Simulation summary

Formula; Space group; Case; Method; Remark; Result
amorphous In-Ga-Zn oxide (In:Ga:Zn = 5:1:3); -; "O atom (bonded to 1 In and 3 Zn; 3.14 Å from the defect) at interstitial H (charge -1; as H on metal; nearest metals Zn at 1.7 Å, In at 1.9 Å, Zn at 2.5 Å, Ga at 2.9 Å and In at 3.2 Å)"; DFT-r2SCAN; "not checked against measurements; a learned potential made the glass; usually not the lowest form at this charge; without the cell's charged background, about 0.2 eV higher per unit of positive charge; with the core hole its sign may differ"; "O 1s XPS binding energy shift (initial-state approximation) referenced to the mean of all O sites in the defect-free film -0.11 eV; O 1s binding energy shift in the initial-state approximation, relative to the same atom without the defect -0.08 eV"
reaction Mo((CH3)3CN)2Cl* + Al(CH3)3Cl* → Mo((CH3)3CN)2(CH3)Cl* + Al(CH3)2Cl* on Mo(110); -; -; harmonic transition-state theory on rev-vdW-DF2; "this method missed its lab check on barriers; a ligand is bound by another atom than usual; the path may rise further; only an estimate, as no saddle converged; further bonds break past the saddle"; log10 of the backward rate constant in site⁻¹ s⁻¹ at 300 °C and unit coverages 0.0
hydroxylated h-La2O3(0001) with 10.0 OH nm⁻²; -; "O atom (in C3H7AlO; bonded to C and Al) of the adsorbed product of the step O-H* + O-AlMe(OiPr)* → (O)2Al(OiPr)* + CH4 (earlier: AlMe2(OiPr) monomer binds at O-H and loses Me as CH4), areal coverage of 0.83 per square nanometer"; PBEsol ΔSCF on r²SCAN+rVV10 geometries; "its lab check passed, but had no case like this; one of several forms of this termination; the surface is metastable, as it has a lower form; the product may have lower forms; a little less sure, as it converged slowly"; O 1s core-level binding energy (CLBE, from the surface's pre-adsorption vacuum level, aligned to one measured peak) 535.05 eV
monoclinic zirconium(IV) oxide; -; Ti dopant on a Zr site complexed with a N dopant on an O site, charge 0, spin 1/2, on the O site with 3 Zr at a mean 2.09 Å, about C1 symmetry, nucleus: Zr with 6 O at 2.05 to 2.25 Å and 1 N at 2.18 Å, 2.18 Å from the atom with the most spin; PBEsol on HSE06 geometries; "hardly checked against measurements for such a metal; this charge is never the stable one; the isotropic part lacks core polarization"; anisotropic component (A∥ − A_iso)/2 of the ⁹¹Zr hyperfine tensor -1.26 MHz
one Cl atom replacing one O atom in amorphous In-Ga oxide (In:Ga atomic ratio 1:2); -; O site, originally CN = 3 with r(O–Ga) = 1.87, 1.88, 2.04 Å; DD-PBE0; "a learned potential made the glass; not checked against measurements; one site in one model"; Fermi level, counted upwards from the conduction band minimum, at which the ion takes two electrons and parts into a neutral O vacancy and a distant ion (charge +1) 0.17 eV
the aqueous cleavage of the Sn-O bond of SnF3-OSn(OH)3 (a cluster model of SnO2) by OH⁻; -; 3 further explicit waters, etchant at 1 mol/L, hydrolysis; ωB97M-V/SMD//B3LYP-D4; "this method missed its lab check; the metal has fewer neighbors than in many solids, so may react far more easily than its film; the metal may hold too few waters; ωB97M-V's barriers on metals are below measured ones; forms with a further bridge, which can be much lower, were left out"; "gas-phase electronic contribution to the activation free energy at 25 °C 26.3 kJ/mol; implicit solvation contribution to the free energy barrier at 25 °C 40.8 kJ/mol; ZPE contribution to ΔG‡ at 25 °C 1.7 kJ/mol; thermal enthalpy component of the free energy barrier at 25 °C -0.7 kJ/mol; entropic contribution (−TΔS‡) to the Gibbs free energy of activation at 25 °C 1.3 kJ/mol"
indium monophosphide (InP); -; In vacancy defect complexed with a Zr dopant on an In site, at the global minimum of its migration energy profile; DFT-PBEsol; the same calculation in r2SCAN missed its lab check; "minimum eigenvalue of the elastic dipole tensor P(q = -2), electron chemical potential at the VBM (positive for a defect that expands the host) -11.1 eV; intermediate principal double-force moment of the defect (elastic dipole, positive = expansive), charge -2, Fermi level at the top of the valence band -9.9 eV; P1 in the -2 charge state for EF = Ev (elastic dipole principal values ordered P1 ≥ P2 ≥ P3, positive for dilatation of the crystal) -9.7 eV"
α-aluminum(III) oxide; R-3c; Y dopant on an Al site complexed with a Ca dopant on an Al site, charge 0, spin 1/2, about C1 symmetry, nucleus: Al with 6 O at 1.85 to 1.98 Å, 1.87 Å from the atom with the most spin; PBEsol on HSE06 geometries; -; "²⁷Al quadrupolar coupling constant -2.49 MHz; site spin magnetisation (Voronoi-cell integration) -0.004 electrons"